[DFT (r2SCAN)] hexagonal SrFe2Ga9 (P6/mmm): minimum Fe–Ga interatomic distance = 2.30 Å, minimum Sr–Ga interatomic distance = 3.41 Å
[DFT (r2SCAN)] hexagonal BaTl2 (P6_3/mmc): formation energy = -0.51 eV per atom
[DFT (r2SCAN)] tetragonal Ta4Nb4Ru (I4/mmm): Ta 5d electron count per atom (filled states) = 3.9, occupied Ta 5d band centre relative to E_F = -2.01 eV, Nb 4d electron count per atom (filled states) = 4.3, occupied Nb 4d band centre relative to E_F = -1.69 eV, Ru 4d electron count per atom (filled states) = 7.3, occupied Ru 4d band centre relative to E_F = -2.85 eV
[DFT (r2SCAN)] orthorhombic PtS2 (Pnma): CBM effective mass = 0.89 m_0